Formula, Space group, Case, Theory, Remark, Result
Cu3AsS4, I-42m, -, HSE, -, mean density of states in a window of roughly ±0.4 eV centred on EF 0.003 states/eV per atom
Al4N2PAs, P3m1, "C(As) center, 1 of 4 replaced", DFT-LDA, -, mean density of states in a window of roughly ±0.4 eV centred on EF 0.097 states/eV per atom
Ta4Co3IrGe4, R3m, -, HSE, "doubtful: the average over energy may be far from the value at the Fermi level itself, and can even change the other way", mean density of states in a window of roughly ±0.4 eV centred on EF 0.298 states/eV per atom
MgHg4O5, I4/m, -, vdW-DF-C09, -, mean density of states in a window of roughly ±0.4 eV centred on EF 0.236 states/eV per atom
TaNbSn, I4mm, "neutral V(Ta) center, 27-atom supercell", HSE, -, mean density of states in a window of roughly ±0.4 eV centred on EF 0.417 states/eV per atom
BaSrPt8B2, P6/mmm, -, HISS, -, mean density of states in a window of roughly ±0.4 eV centred on EF 0.314 states/eV per atom
FeRh2S4, I41/amd, "neutral V(Rh) center, 28-atom supercell", r2SCAN+SOC, -, mean density of states in a window of roughly ±0.4 eV centred on EF 0.605 states/eV per atom
FeCoB2, Amm2, biaxially strained by +2% in the ordered crystal's own (100) plane, BLYP, -, mean density of states in a window of roughly ±0.4 eV centred on EF 0.717 states/eV per atom; spin polarization P close to the Fermi level -19.45 %; largest single-site spin moment (m_max) 0.998 Bohr magnetons